Computed values

crystal; theory; remark; result
single Al atom adsorbed on monolayer 1T-HfSe2; HSE06//r2SCAN+rVV10; "the same calculation in r2SCAN+rVV10 missed its lab check on barriers; the program warned about an electronic state; may depend on the cell and k-mesh"; hopping diffusion barrier in the easiest direction 0.165 eV
lone C ad-atom on V(110); RPBE; "the same calculation in r2SCAN+rVV10 missed its lab check on barriers; it may sink or react before it hops; the program warned about an electronic state; the slab's magnetism may be an artefact"; hopping diffusion barrier in the easiest direction 1.062 eV
Cl_1 on clean RuO2(110); r2SCAN+rVV10; "this method missed its lab check on barriers; the slab's magnetism may be an artefact"; hopping diffusion barrier in the easiest direction 0.621 eV
lone Os ad-atom on Au(100); r2SCAN+rVV10; "this method missed its lab check on barriers; the adatom is metastable, as it's lower once it enters or rearranges the surface"; "hopping diffusion barrier in the easiest direction 1.438 eV; barrier for exchange with a surface atom 0.135 eV"
lone B ad-atom on Rh(100); r2SCAN+rVV10; "this method missed its lab check on barriers; the saddle lies beneath the surface; the program warned about an electronic state"; hopping diffusion barrier in the easiest direction 1.344 eV
a single Ag adatom on Al(111) under 1.5% of biaxial tension; PBEsol; not checked against measurements; "hopping diffusion barrier in the easiest direction 0.061 eV; barrier for exchange with a surface atom 0.570 eV"
a single Ga adatom on Cu(111); r2SCAN+rVV10; this method missed its lab check on barriers; hopping diffusion barrier in the easiest direction 0.054 eV
lone Cr ad-atom on Nb(110); PBEsol; the same calculation in r2SCAN+rVV10 missed its lab check on barriers; hopping diffusion barrier in the easiest direction 0.268 eV
isolated Na adatom on Cl-terminated Si(100)-(2×1) (one Cl per dimer atom); HSE06//r2SCAN+rVV10; "the same calculation in r2SCAN+rVV10 missed its lab check on barriers; may depend on the cell and k-mesh"; hopping diffusion barrier in the easiest direction 0.560 eV
a single Ag adatom on Pt(111) under 3% of biaxial compression; RPBE; not checked against measurements; hopping diffusion barrier in the easiest direction 0.079 eV
single W adatom on Mo(110) with Ag in a quarter of its top layer; PBEsol; "not checked against measurements; the adatom is metastable, as it's lower once it enters or rearranges the surface; the added element's arrangement is assumed"; "hopping diffusion barrier in the easiest direction 1.704 eV; barrier for exchange with a surface atom 1.791 eV"
a single Zn adatom on Re(0001); RPBE; the same calculation in r2SCAN+rVV10 missed its lab check on barriers; hopping diffusion barrier in the easiest direction 0.109 eV
isolated Mn adatom on fully H-terminated diamond(111), one H per top C atom; r2SCAN+rVV10; "this method missed its lab check on barriers; the search for paths was incomplete; a saddle lies slightly off the traced path"; hopping diffusion barrier in the easiest direction 0.003 eV
a single Co adatom on Ti(0001) under 1.5% of biaxial compression; PBEsol; "not checked against measurements; the program warned about an electronic state; functionals disagree on its spin"; hopping diffusion barrier in the easiest direction 0.279 eV
a single V adatom on bare TaC(100); r2SCAN+rVV10; this method missed its lab check on barriers; hopping diffusion barrier in the easiest direction 0.271 eV
single rhodium atom supported on bare m-HfO2(-111); HSE06//r2SCAN+rVV10; "the same calculation in r2SCAN+rVV10 missed its lab check on barriers; the adatom is metastable, as it's lower once it enters or rearranges the surface; it may sink or react before it hops"; "hopping diffusion barrier in the easiest direction 0.560 eV; hopping diffusion barrier in the second easiest direction 0.827 eV"
Au₁ on 1.5% biaxially strained (tensile) monolayer MoS2; PBEsol; the same calculation in r2SCAN+rVV10 missed its lab check on barriers; hopping diffusion barrier in the easiest direction 0.034 eV
lone Pt ad-atom on Zn(0001); r2SCAN+rVV10; "this method missed its lab check on barriers; the adatom is metastable, as it's lower once it enters or rearranges the surface"; "hopping diffusion barrier in the easiest direction 0.016 eV; barrier for exchange with a surface atom 0.537 eV"
lone Ge ad-atom on Pd(111); r2SCAN+rVV10; "this method missed its lab check on barriers; the slab's magnetism may be an artefact"; hopping diffusion barrier in the easiest direction 0.223 eV
single Hf atom adsorbed on monolayer 1T-HfS2; rev-vdW-DF2; the same calculation in r2SCAN+rVV10 missed its lab check on barriers; hopping diffusion barrier in the easiest direction 0.786 eV
a single Cu adatom on monolayer 1T-PtS2; rev-vdW-DF2; the same calculation in r2SCAN+rVV10 missed its lab check on barriers; hopping diffusion barrier in the easiest direction 0.194 eV